- Rb2CaF2I2 (I4/mmm, #139): PBEsol+D3 volume 27.6 Å³ per atom
- C5H4N2Se2 (P2_1/m, #11): rVV10 formation energy 0.08 eV per atom
- hcp lithium (P6_3/mmc, #194): SevenNet-l3i5 (machine-learned potential) elastic constant C11 13.25 GPa, elastic constant C12 19.38 GPa, elastic constant C13 7.86 GPa, elastic constant C33 19.45 GPa, elastic constant C44 1.90 GPa
- Ni2AgSn (Ama2, #40): SevenNet-l3i5 (machine-learned potential) shear modulus (Hill average) 29.63 GPa, Young's modulus (Hill average) 82.19 GPa, Poisson's ratio (Hill average) 0.387, longitudinal speed of sound in a polycrystal 4.115 km/s, transverse speed of sound in a polycrystal 1.767 km/s, elastic Debye temperature 240.8 K